First-principles data

B2GP-PLYP-D3(BJ)//ωB97X-D3(BJ) gives the formation of the BF(NH₂)⁺/NH₂⁻ ion pair in electron collisions with free BF(NH₂)₂ molecules (remark: not checked against measurements) a thermochemical threshold at 0 K of 12.03 eV. B2GP-PLYP-D3(BJ)//ωB97X-D3(BJ) gives the gas-phase electron–WH₂Cl₂ collision process yielding the WHCl₂⁺ fragment ion, a neutral H atom and 2 free electrons (remark: not checked against measurements) a thermochemical threshold at 0 K of 10.91 eV.